Simulation summary

1. Zn3GeF8 in Cm, electrons: r2SCAN with spin–orbit coupling highest power factor over relaxation time (300 K) 12 ×10¹⁰ W/(m K² s), highest power factor over relaxation time (600 K) 24 ×10¹⁰ W/(m K² s), highest power factor over relaxation time (900 K) 31 ×10¹⁰ W/(m K² s)
2. La4N2Te2Se in C2/m, holes: HSE06 with spin–orbit coupling highest power factor over relaxation time (300 K) 7.5 ×10¹⁰ W/(m K² s), highest power factor over relaxation time (600 K) 20 ×10¹⁰ W/(m K² s), highest power factor over relaxation time (900 K) 30 ×10¹⁰ W/(m K² s)
3. orthorhombic BBa2FN2 in Pnma, orthorhombic, electrons as charge carriers: r2SCAN with spin–orbit coupling highest power factor over relaxation time (300 K) 13 ×10¹⁰ W/(m K² s), highest power factor over relaxation time (600 K) 33 ×10¹⁰ W/(m K² s), highest power factor over relaxation time (900 K) 47 ×10¹⁰ W/(m K² s)
4. La2MgTiO6 in P21/c, electrons: r2SCAN with spin–orbit coupling highest power factor over relaxation time (300 K) 11 ×10¹⁰ W/(m K² s), highest power factor over relaxation time (600 K) 18 ×10¹⁰ W/(m K² s), highest power factor over relaxation time (900 K) 18 ×10¹⁰ W/(m K² s)